Simulation summary

crystal	space group	functional	remark	result
Mg<sub>3</sub>IrO<sub>6</sub>	No. 148	Meep, on r²SCAN with the gap of HSE06	-	wire-grid polarisation extinction ratio for 248 nm light 2.1 dB; TM transmittance of the wire-grid polarizer at 248 nm 66 %
weberite-type Ba<sub>2</sub>U<sub>2</sub>O<sub>7</sub>	-	Boltzmann equation in r²SCAN+U	without scattering by spins	ratio of maximum to minimum directional lattice thermal conductivity at 300 K from the Boltzmann transport equation with r2SCAN+U 1.08; smallest principal value of the lattice thermal conductivity tensor at 300 K from the Boltzmann transport equation with r²SCAN+U 1.58 W/m·K; κ<sub>l</sub>,avg at T = 300 K from r²SCAN+U 1.64 W/m·K